Simulation summary

Formula & Space group & System & expt. & Method & Remark & Result \\
\hline
Ca3Pd2Ag & P4/mmm & - & - & r2SCAN+SOC & - & density of states N(E) averaged over approximately E$_{F}$ ± 0.2 eV 0.352 states/eV per atom \\
rhombohedral Nb$_{2}$Co$_{3}$Zn$_{2}$ & #166 & - & - & GGA-PBEsol & - & formation energy from the elements -0.13 eV/atom \\
ScHf3C2S2 & P3m1 & (11-20) surface, 5.0 Å film & - & MACE-MPA-0 (machine-learned potential) & - & E$_{surf}$ 1.98 J/m2 \\
AuCu$_{2}$Mg & I4/mmm, #139 & (100) facet, film 5.8 angstroms in thickness & - & HSE06 & doubtful: it includes the strain energy of another functional's geometry & E$_{surf}$ 1.18 J/m2 \\
orthorhombic TiTaPtAl$_{3}$ & #38 & - & - & GGA-PBEsol & - & density of states N(E) averaged over approximately E$_{F}$ ± 0.4 eV 0.481 states/eV per atom \\
monoclinic Ba$_{3}$NF$_{3}$ & #11 & - & - & r2SCAN+D3(BJ)-ATM+SOC & doubtful: it includes the strain energy of another functional's geometry & formation energy from the elements -2.91 eV/atom \\
PtSi & - & (110)-oriented film, about 8 Å thick, with Ge for the outermost Si & - & HISS & - & WF 4.83 eV \\
TaRuCo2 & I4/mmm & (100) surface, 9.2 Å film & - & HSE06 & - & calculated band-gap energy 0.00 eV \\
WMoGeSi3 & P4/mmm & neutral Si vacancy (next to 1 Ge, 4 Mo, 4 Si and 1 W), 48-atom cell, from the pure elements & - & optPBE-vdW & doubtful: it includes the strain energy of another functional's geometry & formation energy E$_{f}$ 2.07 eV \\
triclinic Ti$_{5}$Ni$_{4}$P$_{4}$ & #2 & nickel-site platinum, 1 in 8 & - & HSE06 & - & substitutional energy 0.08 eV \\
tetragonal Mn$_{2}$Pd$_{3}$ & #139 & - & - & r²SCAN & not the ground state & volume per atom 15.0 Å^3/atom \\
rhombohedral PdNiF$_{6}$ (11$\bar{2}$0) surface & #148 & 9.8 Å film & - & SevenNet-l3i5 (machine-learned potential) & - & E$_{surf}$ 0.62 J/m2 \\
tetragonal ZrPdAg (110) surface & #107 & 9.8 Å film & - & rev-vdW-DF2 & - & WF 4.46 eV \\
orthorhombic RaMg$_{2}$S$_{3}$ (010) surface & #71 & 13.0 Å film & - & HISS & - & calculated band-gap energy 3.47 eV \\
tetragonal Mo$_{2}$C & #140 & - & - & GGA-PBEsol & - & volume per atom 11.5 Å^3/atom \\
triclinic Ba$_{2}$SiGeTe$_{6}$ & #1 & - & - & GGA-PBEsol & - & energy of mixing ΔE$_{mix}$ (reference states: BaSiTe$_{3}$ and BaGeTe$_{3}$, both in space group P$\bar{1}$) 1.501 meV/atom \\
monoclinic YNb$_{2}$O$_{6}$ (010) surface & #12 & 5.7 Å film & - & HSE06 & - & WF 3.12 eV \\
alpha-MoB2 & P6/mmm & - & a = 3, c = 3.1 Å (hexagonal) & GGA-PBEsol & - & a 3.019 angstrom; lattice constant c 3.277 angstrom \\
orthorhombic In$_{2}$AlP$_{3}$ & #20 & indium-site tin (site 1 of 2), 1 in 8 & - & HSE06 & - & calculated widest gap in the density of states around E$_{F}$ 1.448 eV; calculated gap between the highest occupied and lowest unoccupied levels 0.000 eV \\
triclinic InSbSTe$_{2}$ & #1 & neutral indium vacancy (site 2 of 2), 30-atom cell, from the pure elements & - & PET-OMat-S+D3(BJ) (machine-learned potential) & - & formation energy E$_{f}$ 1.87 eV \\
A15 V$_{3}$Au & - & gold-site iron, 1 in 8 & - & r²SCAN & - & substitutional energy -0.08 eV \\
RuPtP & - & (110) film, about 8 Å thick, with Au for the outermost Pt & - & GGA-PBEsol & - & WF 4.79 eV \\
monoclinic In$_{2}$Al$_{4}$N$_{3}$P$_{3}$ & #8 & phosphorus-site selenium (next to 2 Al and 2 In), 16.7% Se & - & r²SCAN & - & density of states N(E) averaged over approximately E$_{F}$ ± 0.4 eV 0.132 states/eV per atom \\
rhombohedral BaAu$_{3}$Si (11$\bar{2}$0) surface & #160 & 13.5 Å film & - & r²SCAN & - & mean distance to the closest neighbouring atom 2.599 angstrom \\